First-principles data

amorphous InGaZnO$_4$ generated with a cooling rate of 270 K/ps, O atom (bonded to 3 In and 1 Zn; 3.53 Å from the defect) at interstitial H (charge -1; as a hydroxyl; nearest metals Zn at 2.5 Å, In at 2.5 Å, In at 2.7 Å, Zn at 2.7 Å and Zn at 2.8 Å); r²SCAN (remark: not checked against measurements; a learned potential made the glass; the structure isn't a minimum in HSE06; it may ionize in a larger cell; metals trap two of the electrons, and in HSE06 such forms are almost never as stable as charge +1; includes a lasting rearrangement of the glass; without the cell's charged background, about 0.2 eV higher per unit of positive charge; with the core hole its sign may differ); initial-state O 1s binding-energy shift (relative to its element's mean in the defect-free film) 0.34 eV; initial-state O 1s binding-energy shift (relative to the same atom without the defect) -0.09 eV